Q: What does DFT-r2SCAN give for orthorhombic ZrMo2B4 [No. 71]?
A: The Zr 4d contribution to N(EF) in states per eV per Zr atom is 0.42, the Mo 4d contribution to N(EF) in states per eV per Mo atom is 0.76 and the B 2p contribution to N(EF) in states per eV per B atom is 0.10.

Q: What does DFT-r2SCAN give for Ca2Zn4Al3 [Cmce]?
A: The Ca 3d contribution to N(EF) in states per eV per Ca atom is 0.43, the Zn 3d contribution to N(EF) in states per eV per Zn atom is 0.012 and the Al 3p contribution to N(EF) in states per eV per Al atom is 0.40.